Ta-Ir-Al compound Ta3Ir4Al [P4/mmm, No. 123]
functional: DFT (r2SCAN)
Im ε_inter at ħω = 0.5 eV: 29
Im ε_inter at ħω = 0.75 eV: 21
Im ε_inter at ħω = 1 eV: 15
Im ε_inter at ħω = 1.25 eV: 7.1
Im ε_inter at ħω = 1.5 eV: 7.8
Im ε_inter at ħω = 2 eV: 15

Ba-Pd-Cu-Sn compound BaPdCuSn2 [P4/nmm, No. 129]
functional: DFT (r2SCAN)
worst-axis resistivity scaling figure of merit ρ_0 × λ: 32.0 ×10⁻¹⁶ Ω m²

Hf-Rh-Bi compound Hf6RhBi2 [P-62m, No. 189]
functional: DFT (r2SCAN)
average imaginary part of the interband relative permittivity (800–2500 nm): 30

Zn(IO3)2·2H2O [P-1, No. 2]
functional: r2SCAN+SOC
SOC-induced valence-band spin splitting: 0.00 meV
spin-splitting coefficient α_VB: 0.00 eV Å
conduction band spin-splitting energy: 0.00 meV
conduction-band spin-splitting coefficient α: 0.00 eV Å

Ti2WAl [P4/mmm]
functional: DFT (r2SCAN)
DOS(E_F): 0.53 per eV per atom

VGe2 (vanadium digermanide) [I4/mcm, No. 140]
functional: DFT (r2SCAN)
average imaginary part of the interband relative permittivity (800–2500 nm): 41

Ac2GeMoO8 [I-4, No. 82]
functional: hybrid DFT (HSE06)
theoretical E_g (direct): 3.97 eV
theoretical fundamental gap including spin–orbit effects: 3.85 eV
theoretical direct gap E_g,dir with spin-orbit coupling included: 3.90 eV

FrNaCdSe2 (francium sodium cadmium selenide) [I-4m2, No. 119]
functional: r2SCAN+rVV10
E_hull: 0.0 meV atom⁻¹
density: 5.58 g/cm^3
spin-orbit-corrected formation energy per atom: -1.140 eV atom⁻¹